crystal & system & theory & remark & result \\
\hline
bare α-Al2O3(0001) & ordered monolayer of the amine C12H27N (R-NH2 → RNH2*, R = dodecyl) & rev-vdW-DF2 & this kind of calculation missed its lab check & packing density with the lowest energy per molecule among 2.56, 3.41 and 5.11 2.56 molecules/nm² \\
clean Cu(100) single-crystal surface & ordered monolayer of the carboxylic acid C3H6O2 (R-COOH → RCOO* + ½ H2, R = ethyl) & rev-vdW-DF2 & this kind of calculation missed its lab check & packing density with the lowest energy per molecule among 3.94, 4.51 and 5.26 5.26 molecules/nm² \\
clean Co(0001) single-crystal surface & ordered monolayer of the alcohol C4H10O (R-OH → RO* + ½ H2, R = butyl) & rev-vdW-DF2 & this kind of calculation missed its lab check & packing density with the lowest energy per molecule among 3.81, 4.76 and 5.44 3.81 molecules/nm² \\
bare W(110) & ordered monolayer of the thiol C2H6S (R-SH → RS* + ½ H2, R = ethyl) & rev-vdW-DF2 & this kind of calculation missed its lab check & packing density with the lowest energy per molecule among 3.54, 4.04 and 4.72 3.54 molecules/nm² \\
pristine ($\bar{1}$11) facet of monoclinic-phase HfO$_2$ & ordered monolayer of the alcohol C8H18O (R-OH → RO* + H*, R = octyl, H* on a surface anion) & optB88-vdW on rev-vdW-DF2 geometries & this kind of calculation missed its lab check; at one density or more, protons moved, so the layer isn't quite the equation's product & surface coverage giving the lowest energy per molecule, out of 2.29 and 4.58 2.29 molecules/nm² \\
clean TiN(100) surface & ordered monolayer of the phosphonic acid C6H7O3P (R-PO(OH)2 → RPO3* + H2, R = phenyl) & rev-vdW-DF2 & this kind of calculation missed its lab check & packing density with the lowest energy per molecule among 3.2, 3.74 and 4.48 3.20 molecules/nm² \\